Calculated properties

DFT-r2SCAN gives Mo<sub>2</sub>Co<sub>3</sub>Si Laves phase (constrained to the Mn<sub>2</sub>Co<sub>3</sub>Si lattice) an incompressibility of 253 GPa.

DFT-PBEsol predicts that MgSc<sub>2</sub>Fe in P4/mmm (remark: doubtful: differences from other cells or methods may come from unequal k-meshes, smearings or other settings) has a Hill-averaged shear modulus G<sub>H</sub> of 35.07 GPa, a modulus of elasticity (Hill average) of 89.81 GPa, a C<sub>11</sub> of 171.1 GPa, a C<sub>12</sub> of 23.48 GPa, a C<sub>13</sub> of 49.29 GPa and a C<sub>33</sub> of 69.37 GPa.

DFT-PBEsol predicts that TaO<sub>2</sub> (tantalum dioxide) in I4<sub>1</sub>/a has a highest phonon frequency at q = 0 for the cell used in the calculation of 768.1 cm-1.

PET-MAD-S 1.6 (machine-learned potential) gives MgGeS2 in P4/mmm a C<sub>44</sub> of 36.25 GPa, a ν (Hill average) of 0.234, a longitudinal wave velocity of the polycrystalline aggregate of 6.068 km/s, an isotropic aggregate V<sub>S</sub> of 3.574 km/s and a Debye temperature from elastic constants of 441.9 K.

DFT-PBEsol gives Zr3Ru3GeSi2 in P-62m an incompressibility of 204 GPa.

PET-OMat-S (machine-learned potential) gives In7P6Sb in R3m a wavenumber of the lowest-lying optical phonon at the Brillouin zone centre (negative if imaginary) of 25.64 cm-1.

PET-OMat-S (machine-learned potential) predicts that VAg<sub>8</sub> in I4/mmm (remark: without LO-TO splitting) has a highest optical phonon frequency at Γ of 172 cm-1.

DFT-HSE06 predicts that Na2ScBiSe2S2 in P2/m (+0.5% biaxial strain in the (001) plane) has a strong-absorption edge at α = 10 × 10⁴ cm⁻¹ of 3.259 eV, an optical reflectance for 589 nm light of 23.00 %, a real part of the complex refractive index at 589 nm of 2.843, an optical extinction coefficient at a wavelength of 589 nm of 0.000, a real part of the complex refractive index at 193 nm of 1.535 and an optical extinction coefficient at a wavelength of 193 nm of 2.129.

DFT-HSE06 gives α-zirconium monosilicide a theoretical band gap of 0.0 eV. As measured, it has a band gap of 0 eV (B27, metallic, no gap).

HSE06+D3(BJ) gives carbon tetrabromide phase II (P = 8 GPa) a wavenumber of the lowest-lying optical phonon at the Brillouin zone centre (negative if imaginary) of 30.35 cm-1.

MACE-MPA-0 (machine-learned potential) gives VTaMnGe in F-43m a volume per atom of 14 A^3/atom.

PET-OMat-S (machine-learned potential) predicts that Sc<sub>3</sub>AgZn<sub>2</sub> in P-3m1 has a Hill-averaged shear modulus G<sub>H</sub> of 37.81 GPa, a modulus of elasticity (Hill average) of 96.89 GPa, a C<sub>11</sub> of 134.8 GPa, a C<sub>12</sub> of 48.51 GPa, a C<sub>13</sub> of 38.96 GPa and a C<sub>33</sub> of 142.5 GPa.

PET-MAD-S 1.6 (machine-learned potential) predicts that Ge<sub>2</sub>SnS<sub>2</sub>Te in I4/mmm has a wavenumber of the lowest-lying optical phonon at the Brillouin zone centre (negative if imaginary) of -139.8 cm-1.

DFT-PBEsol predicts that FePd<sub>2</sub>Ni<sub>5</sub> in I4/mmm (P = 1.5 GPa) has a D(E) averaged from about 0.2 eV below to about 0.2 eV above E<sub>F</sub> of 0.926 states/eV per atom, a spin polarization ratio near the Fermi energy of -56.87 % and a largest local magnetic moment (spin contribution) of 2.814 μ_B.

DFT-PBEsol predicts that MnNi6Ga in P4/mmm (-1.6% uniaxial strain along [001]) has a D(E) averaged from about 0.2 eV below to about 0.2 eV above E<sub>F</sub> of 0.953 states/eV per atom, a spin polarization ratio near the Fermi energy of -15.22 %, a largest local magnetic moment (spin contribution) of 3.020 μ_B, a spin-orbit-induced magnetic anisotropy energy (positive for an easy axis) of -0.014 meV/atom, a MAE density (easy axis if positive) of -0.204 MJ/m³ and a m<sub>L</sub> (most magnetic element) of 0.013 μ_B.

PET-MAD-S 1.6 (machine-learned potential) gives CsZnBi in P4/nmm a C<sub>44</sub> of 7.63 GPa, a ν (Hill average) of 0.241, a longitudinal wave velocity of the polycrystalline aggregate of 2.116 km/s, an isotropic aggregate V<sub>S</sub> of 1.237 km/s and a Debye temperature from elastic constants of 123.8 K.

DFT (LDA) gives C<sub>7</sub>BrF<sub>4</sub>N in Pna2<sub>1</sub> (P = 1 GPa) an effective mass of electrons of 2.45 m_0.

rigid-ion Morse (force field) gives CaSnO3 in R-3 (-3% biaxial strain in the (0001) plane) an energy relative to the unstrained structure of 21.25 meV/atom and a half-trace of the in-plane stress tensor (compression negative) of -8.677 GPa.

r²SCAN+D3(BJ) gives Kr (krypton) in Fm-3m (P = 6 GPa) a volume per atom of 30 A^3/atom.

DFT-HSE06 predicts that Ca<sub>3</sub>Lu<sub>3</sub>As<sub>2</sub>PS<sub>3</sub> in Cm has a theoretical E<sub>g</sub> (direct) of 1.917 eV and a directionally averaged hole effective mass (harmonic mean) of 0.352 m_0.

DFT-r2SCAN gives Ni<sub>3</sub>Co<sub>4</sub>Ga in P4/mmm a net magnetization of 1.1 μB per atom.

mBEEF predicts that RaMoF<sub>6</sub> in R-3m (-2% (11-20) biaxial strain) has a largest local magnetic moment (spin contribution) of 1.730 μ_B.

DFT-r2SCAN gives WV3O8 in Cmmm (+1% biaxial strain in the (001) plane) a volume per atom of 10 A^3/atom.

DFT-r2SCAN gives Ta<sub>3</sub>W<sub>2</sub>Mo in Cmmm (+1% (100) biaxial strain) a volume per atom of 17 A^3/atom.